DFT results

Crystal & System & Functional & Remark & Quadrupole coupling C_Q of ¹⁷O [MHz] & Field-gradient asymmetry η \\
\hline
am-InGaZnO4 & O atom (bonded to 1 In and 2 Ga; 2.84 Å from the defect) at an O vacancy holding two H (charge 0; as two H on metals; the missing O was bonded to 1 Ga and 3 Zn; nearest metals Zn at 1.7 Å, Zn at 1.9 Å, Zn at 2.5 Å, Ga at 3.1 Å and In at 3.4 Å) & r²SCAN & such values missed their lab check; a learned potential made the glass & 5.74 & 0.77 \\